Computed values

Q: What does r2SCAN give for Ac2 F1 N1 (R-3m)?
A: The net spin moment is 0.0 μB/atom.

Task: estimate the r2SCAN+U result for Ba7 Cu4 Hg1 Ir4 O24 (P2).
Answer: net spin moment 0.0 μB/atom

Q: What does r2SCAN+rVV10 give for Al1 Ga1 S3 (Cmc21)?
A: The net spin moment is 0.0 μB/atom.

Q: What does r2SCAN+rVV10 give for Ca5Ag4Mg5F24 (P21/c)?
A: The theoretical energy band gap is 2.8 eV.

Task: estimate the r2SCAN result for Ca1 Hf2 N3 (Immm).
Answer: net spin moment 0.0 μB/atom

Task: estimate the r2SCAN result for La1 O24 Sb2 W4 Y5(100) (P2) (remark: perhaps lowered by a distortion).
Answer: surface energy per unit area 0.8 J/m²

Task: estimate the r2SCAN+rVV10 result for Co1 Er3 I3(201) (P21/m) (spin-restricted).
Answer: surface energy per unit area 0.3 J/m²

Task: estimate the r2SCAN result for La4Ru12Rh3As49 (R-3).
Answer: cell volume per atom 19 A^3/atom

Q: What does r2SCAN give for Ga2 Mo3 O12 (Pbcn)?
A: The net spin moment is 0.0 μB/atom.

Q: What does r2SCAN give for a neutral tin monovacancy (VSn) in Co3 Rh1 Sn4 (P-62m)?
A: The change in net magnetic moment per vacancy is 0.00 Bohr magnetons.

Task: estimate the r2SCAN result for Cd3 Ge1 Ni2 (Fd-3m).
Answer: rigidity modulus 48 GPa and Young's modulus of elasticity 127 GPa

Task: estimate the HSEsol result for O7 Ta2 Zr1 (C2/c).
Answer: cell volume per atom 12 A^3/atom

Task: estimate the HSE06 result for Cu2 Pb1 S4 Si1 (Pmn21).
Answer: enthalpy of formation -0.6 eV/atom

Q: What does r2SCAN give for As4 Co2 Cs1 La1 Ni2 (P-4m2)?
A: The B_0 is 60 GPa.

Q: What does G₀W₀@r2SCAN give for Li2Si4O9 (Ccc2)?
A: The theoretical G0W0 band gap is 9.23 eV.

Task: estimate the PBEsol result for Ca1 Ge3 La1(150) (Cmcm).
Answer: surface energy per unit area 0.7 J/m²

Task: estimate the r2SCAN result for N3 Sc2 Ti2 (R-3m).
Answer: cell volume per atom 12 A^3/atom

Task: estimate the r2SCAN+rVV10 result for Cu2 S4 Sr1 Ti1 (P2221).
Answer: B_0 48 GPa

As measured, Ge1 Se2 (amorphous) has a density of 4.16 g/cm³ (293 K). As measured, Ge1 Se2 (phase not stated) has a cohesive energy of 3.14 eV per atom (heats of formation).
Task: estimate the r2SCAN result for Ge1 Se2 (P42/nmc).
Answer: volumetric mass density 4.77 g/cm³, decomposition energy ΔE_d (compound minus competing phases) 45 meV atom⁻¹ and cohesive energy E_c 3.25 eV/atom

Task: estimate the r2SCAN result for Mg1 N8 Ti6 (Fm-3m).
Answer: net spin moment 0.0 μB/atom

Q: What does r2SCAN give for a neutral oxygen monovacancy (VO) in Cu1 O6 Sc1 Y2 (P-1) (in the oxygen-rich limit)?
A: The formation enthalpy is 2.2 eV.

Q: What does r2SCAN give for a neutral cadmium monovacancy (VCd) in Cd2 Hg1 Na2 Te4 (C2/c)?
A: The change in net magnetic moment per vacancy is 0.00 Bohr magnetons.

Q: What does HSEsol give for Ag1 As32 Bi1 Cd15 Ge15 (P-4)?
A: The cell volume per atom is 25 A^3/atom.

Q: What does r2SCAN give for O6 Re1 W1(100) (Fm-3m)?
A: The r2SCAN-calculated energy of nondissociative adsorption of H2 is -0.13 eV.